Simulation summary

| Formula | Symmetry | Case | Functional | Remark | Result |
|---|---|---|---|---|---|
| ferroelectric orthorhombic hafnium oxide | - | O vacancy, lowest-energy structure taken separately for each charge | HSE06 | its two charges lie on unlike sites or axes; not checked against measurements | (+/0) thermodynamic transition level above the valence band edge 3.88 eV; linear pressure coefficient of ε(+1/0) − E_VBM -7 meV/GPa; pressure dependence of the (+1/0) level depth below EC, d(EC − ET)/dP 16 meV/GPa |
| the reaction MoO2(acac)2* → MoO2(acac)* + acac* on Mo(111) | - | acac: acetylacetonate | rev-vdW-DF2 | this method puts whole depositions too far uphill | reaction energy for separately adsorbed reactants and products -1.38 eV |
| gaseous CaF2 | - | name: calcium difluoride | ωB97M-V without VV10//ωB97X-D3(BJ) | - | electric dipole moment 3.45 D |
| a-Si:H with C_H = 10 at.% (simulation cell: H12Si108) | - | reaction Si-Si + HF → Si-F + H-Si of one molecule with one Si-Si bond, for cleavage of one 2.49 Å bond selected for a low saddle-point energy, between the attacked Si (bonded to 4 Si) and the leaving Si (bonded to 4 Si, at 82°, 111° and 132° to the bond) | r2SCAN+rVV10 | not checked against measurements; a learned potential made the glass; some cells of the glass have a lower form | energy of the molecular precursor state relative to the gas-phase molecule plus the empty glass -0.22 eV |
| alpha-cristobalite SiO2 (101) surface, single silanol coverage 4.9 /nm² | - | reaction O-H* + GaMe3 → O-GaMe2* + CH4 (first ligand exchange), periodic surface cell, 1.63 nm² | transition-state theory on ωB97M-V//r2SCAN+rVV10 with a CCSD(T) cluster correction | r2SCAN+rVV10 missed its lab check on barriers | log10 of the rate constant in s⁻¹ from the adsorbed state at 300 °C 5.8; log10 of the rate constant in s⁻¹ from the adsorbed state at 400 °C 6.8 |
| gas-phase reaction Mg(vinyl)2 → Mg(vinyl) + vinyl | - | - | ωB97M-V//PBE0-D3(BJ) | not checked against measurements | bond dissociation enthalpy, ΔH_298 306.3 kJ/mol; ΔGr at 298 K and 1 bar 261 kJ/mol; ΔGr at 500 K and 1 bar 228 kJ/mol; ΔGr at 700 K and 1 bar 195 kJ/mol |
| 3-hexyne adsorbed on Co(0001), with a full layer of H in fcc hollows | - | coverage 1.19 per nm², reacted: C6H12 (with H2 from the surface, unbound) | vdW-DF2 | not checked against measurements; other products may be lower | reactive adsorption energy relative to the gas-phase molecule (negative = exothermic) -1.84 eV |
| wurtzite zinc oxide | No. 186 | Hf diffusing interstitially, path: the lowest for long-range travel within one plane, charge +4 | HSE06 | not checked against measurements | minimum eigenvalue of ΔPij = Pij(saddle) − ⟨Pij(ground state)⟩, averaged over orientations, P being the elastic dipole tensor (positive for expansion) -4.2 eV; intermediate principal component of the activation elastic dipole, saddle point minus orientation-averaged ground state (positive if it expands the crystal) 0.3 eV; ΔP_max, largest principal elastic dipole of the transition state after subtracting the orientation-averaged ground-state dipole (positive for dilatation of the crystal) 6.5 eV |
| amorphous InGaZnO_x (In/Ga/Zn molar ratio 1/1/4) | - | O atom (bonded to 1 In, 1 Ga and 1 Zn; 3.23 Å from the defect) at an O vacancy holding one H (charge +1; as H on metal; the missing O was bonded to 2 Ga and 1 Zn; nearest metals Zn at 1.9 Å, Ga at 1.9 Å, Ga at 1.9 Å, Ga at 3.2 Å and Ga at 3.4 Å) | r2SCAN | such values missed their lab check; a learned potential made the glass | ¹⁷O NMR quadrupolar coupling parameter C_Q 5.39 MHz; η (EFG) 0.10 |
| heavily doped InGaZnO4 (R3m) in which 1.4×10²¹ zirconium atoms per cm³ replace 11.1% of the zinc atoms | - | ordered uncharged dopants in a crystal with separate gallium and zinc layers, r2SCAN-optimized lattice of the undoped material, spin-orbit effects ignored | TASK on r2SCAN geometries | the same calculation in HSE06 missed its lab check | optical effective mass for E ∥ c (pure host, rigid bands, equal electron count) 1.08 m_e; optical effective mass perpendicular to the c axis (undoped host, rigid bands, same electron concentration) 0.531 m_e |
| gas-phase ion-pair formation e⁻ + SiMe2(NH2) → SiMe(NH2)⁺ + CH3⁻ + e⁻ | - | - | CCSD(T)//ωB97X-D3(BJ) | not checked against measurements | thermochemical reaction threshold ΔE(0 K) 9.95 eV |
| bare TiN(100) surface | - | O atom (bonded to C) of intact adsorbed CO, at a coverage of 0.86/nm² | RPBE ΔSCF on r2SCAN+rVV10 geometries | not checked against measurements | O 1s binding energy shift relative to O bonded to C in gas-phase CO (work function of the adsorbate-free surface added) -6.94 eV |
| gas-phase reaction AlEt3(AsH3) → AlEt3 + AsH3 | - | - | PBE0-D3(BJ) | this method missed its lab check | bond dissociation enthalpy, ΔH_298 41.8 kJ/mol; reaction entropy change at 298 K, 1 bar 140 J/(mol K) |
| SiMe3(NHSiMe3) adsorbed on Ru(0001), with a full layer of H in fcc hollows | - | molecular adsorbate, areal density 0.99 nm⁻² | vdW-DF2 | not checked against measurements | adsorption energy (negative if bound) -0.58 eV |
| borophosphosilicate glass (Si28B6P4O75, B:P:Si = 3:2:14) | - | one NO molecule, static, min.-energy site, 1 cell, d(center–nearest atom) = 3.02 Å in pristine glass, min. contact d(N···O) = 2.90 Å | r2SCAN+rVV10 | the glass is a bond-switching model; the search can miss sites where the gas takes an electron or reacts | rigid-host harmonic ω_max of the guest 1970 cm^-1; harmonic vibrational frequency of the guest's 2nd highest mode with the glass atoms frozen 160 cm^-1; ω_harm of the guest (3rd highest mode, fixed host) 110 cm^-1; 4th highest harmonic frequency of the guest (host atoms fixed) 110 cm^-1; 5th highest harmonic frequency of the guest (host atoms fixed) 60 cm^-1; 6th highest harmonic frequency of the guest (host atoms fixed) 50 cm^-1 |
| one Y atom on suspended single-layer 1H-NbS2 with two vertically aligned S vacancies, one per face | - | - | rev-vdW-DF2 | not checked against measurements | energy barrier for passing through the monolayer from the landing site 2.08 eV |